Calculated properties

Mn5Fe3 in Cmmm, no. 65, zinc at the iron position (ZnFe) (next to 4 Fe and 8 Mn), 1/12 substitution by PET-OMat-S (machine-learned potential) → ΔE_sub 0.70 eV
Ca5ZnO6 in C2/m, Bi substituting for Zn, 1 in 4 by LDA (remark: doubtful: it includes the strain energy of another functional's geometry) → ΔE_sub 3.10 eV
Hg7ZnTe8 in Pm, no. 6, arsenic at the tellurium position (AsTe) (site 4 of 8), 1/16 substitution by PET-OMat-S (machine-learned potential) → ΔE_sub 0.80 eV
Ga3PAsSb in P2_1, no. 4, tin at the antimony position (SnSb), 1/8 substitution by r2SCAN+D3(BJ) (remark: doubtful) → ΔE_sub 0.84 eV